Ta substituting for Al at the Σ5 (310)[001] symmetric tilt grain boundary in θ-CuAl2, 1.1 solute atoms per nm² by RPBE (remark: not checked against measurements; may include another fault beside the boundary) => segregation energy from the same sort of site in bulk CuAl2 (negative if bound) at the most stable site -0.30 eV